Calculated properties

Task: estimate the DFT (LDA) result for Cd3PbS4 in R3m.
Answer: m_e* 0.25 mₑ

Q: What does DFT (LDA) give for Sn3GeSi2N8 in Pm?
A: The m_e* is 0.27 mₑ.

Q: What does vdW-DF give for BiAgI4 in Imma?
A: The m_e* is 0.44 mₑ.

Q: What does DFT (LDA) give for Al4GaAs5 in R3m?
A: The m_e* is 0.10 mₑ.

Q: What does optB88-vdW give for AlB3N4 in Pmm2 (at a pressure of 8 GPa)?
A: The m_e* is 0.59 mₑ.

Q: What does PBE+D3 give for Mg2CaSb2 in P-3m1 (+1.2% axial strain in the [1-100] direction) (remark: doubtful: the cell isn't fully relaxed)?
A: The m_e* is 0.27 mₑ.

Task: estimate the DFT (r2SCAN) result for perovskite ZnKF3 in Pm-3m (-2.25% axial strain in the [001] direction).
Answer: m_e* 0.46 mₑ

Q: What does DFT-PBE give for GeSi3O8 in Fmm2?
A: The m_e* is 0.72 mₑ.